First-principles data

The complex formed by zinc-site silver and zinc-site sodium in wurtzite ZnO was studied in hybrid DFT (HSE06) (remark: a level of Na_Zn may be missing), where its complex binding energy for Fermi level at the valence band maximum (positive means attraction) equals 0.58 eV, its complex binding energy for Fermi level in the middle of the gap (positive means attraction) equals 0.08 eV, its complex binding energy for Fermi level at the conduction band minimum (positive means attraction) equals -0.49 eV and its complex binding energy for neutral defects (positive means attraction) equals 0.86 eV.
Antimony-site tellurium in La₃SbO₃ (No. 12) was studied in r2SCAN with HSE06 band edges, where its no. of unpaired electrons for defect charge +1 equals 0.00, its no. of unpaired electrons for defect charge 0 equals 1 and its no. of unpaired electrons for defect charge -1 equals 0.00.
Within hybrid DFT (HSE06), an aluminum-on-copper antisite defect in Al₂CuAgTe₄ (No. 121) is found to have a transition level (2+/0) above Ev of 1.07 eV and a transition level (2+/0) below Ec of 0.42 eV.
Within r2SCAN with HSE06 band edges, a boron vacancy in MgCaB₁₄ (No. 74) (Wyckoff position 8h (0, 0.14, 0.38), at the chemical potential limit most favourable to the defect) is found to have an energy of formation for net charge +3 with the electron chemical potential at the VBM of 1.89 eV, an energy of formation for net charge +2 with the electron chemical potential at the VBM of 2.20 eV, an energy of formation for net charge +1 with the electron chemical potential at the VBM of 2.87 eV, an energy of formation for net charge 0 with the electron chemical potential at the VBM of 3.92 eV, an energy of formation for net charge -1 with the electron chemical potential at the VBM of 5.37 eV and an energy of formation for net charge -2 with the electron chemical potential at the VBM of 6.97 eV.
the WZr₂Si₂ (201) surface (No. 127) (Si-terminated, with Zr beneath) was studied in DFT (r2SCAN), where its scalar surface stress ½ Tr f (positive if tensile) equals 1.2 N/m.
Strontium-site yttrium in SrSeO₃ (No. 14) was studied in r2SCAN+rVV10 with HSE06 band edges, where its ZPL (h⁺ capture at q = -1) equals 3.14 eV, its relaxation energy for hole capture in charge state -1 equals 1.25 eV, its average phonon energy for hole capture in charge state -1 equals 45 meV, its classical barrier for nonradiative hole capture in charge state -1 equals 0.71 eV, its peak emission energy Eem for hole capture at charge -1 (if radiative) equals 1.89 eV and its free-to-bound emission linewidth at 300 K (hole capture in charge state -1) equals 0.67 eV.
Within r2SCAN with HSE06 band edges, F vacancy in Sr5V3O12F (P63/m) (remark: further charges may be stable) is found to have a donor level (+/0) above Ev of 4.69 eV and a donor level (+/0) below Ec of 0.97 eV.
Within DFT (r2SCAN), the RuSi₄P₄ (101) surface (No. 1) (terminated by a half-occupied layer of P, with Si beneath, from the bulk band edges) is found to have an E_vac − E_CBM of 3.5 eV.